According to DFT-HSE06, Sn3NiMn2 (Cmmm, #65) has a frequency of the lowest Γ-point optical mode (negative values denote imaginary frequencies) of 49.13 cm-1.

At the MACE-MPA-0 (machine-learned potential) level, Ga2CuPS2 (I-4m2, #119) shows a frequency of the lowest Γ-point optical mode (negative values denote imaginary frequencies) of 70.57 cm-1.

At the MACE-MPA-0 (machine-learned potential) level, Cd2ZnRh4Fe (P4/mmm, #123) (remark: not the ground state) shows a frequency of the lowest Γ-point optical mode (negative values denote imaginary frequencies) of 52.71 cm-1.

At the PET-OMat-S (machine-learned potential) level, Al3Ni2Ta (P4/mmm, #123) shows a frequency of the lowest Γ-point optical mode (negative values denote imaginary frequencies) of 104.2 cm-1.